[HSE06@PBE] InBr, 2D slab: computed smallest direct gap = 2.942 eV